Crystal; Space group; Case; Functional; Remark; Maximum zone-center phonon frequency (no LO-TO splitting) [cm^-1]
Zr2NiPb; P21/m; on the lattice of Zr2NiGe; MACE-MPA-0 (machine-learned potential); without LO-TO splitting; 250
SrZnAs; C2/m; -; DFT-r2SCAN; without LO-TO splitting; 194